Crystal; Space group; Case; Theory; Frequency of the lowest Γ-point optical mode (negative values denote imaginary frequencies) [1/cm]
ordered PbSe0.5Te0.5; P4/mmm; +1.5% uniaxial strain along [110]; GFN1-xTB (tight binding); -100.3
wurtzite aluminum antimonide; -; -; PBEsol; 44.15